With r²SCAN, we obtain for NbC₆ (P6/mmm) a volume of 9.0 Å³/atom.
Calculations on BaNi₂TiO₆ (I4/mcm) with r²SCAN+U yield a volume of 13.3 Å³/atom.
With r²SCAN, we obtain for ZnAl2Si2 (P-3m1) a volume of 17.9 Å³/atom.
Calculations on AuScO (P1̄) with r²SCAN yield a volume of 14.8 Å³/atom.
With r²SCAN+U, we obtain for MnScTiO₅ (P2₁/c) a volume of 10.9 Å³/atom.
Calculations on Cs₂HgS₂ (Cmmm) with r²SCAN+rVV10 yield a volume of 38.2 Å³/atom.
With r²SCAN, we obtain for ZrFeSn₂ (Pmmn) a volume of 20.2 Å³/atom.
With r²SCAN, we obtain for Mn₃Ni (I4/mmm) a volume of 12.9 Å³/atom.
With r²SCAN, we obtain for BaB₂C₄ (Ama2) a volume of 13.3 Å³/atom.
Calculations on SrHf2CoP4 (P2/m) with r²SCAN yield a volume of 19.7 Å³/atom.
With r²SCAN+rVV10, we obtain for NiSb₂Te₅ (P1) a volume of 29.8 Å³/atom.
With r²SCAN, we obtain for BiAuO₂ (P2₁/m) a volume of 17.5 Å³/atom.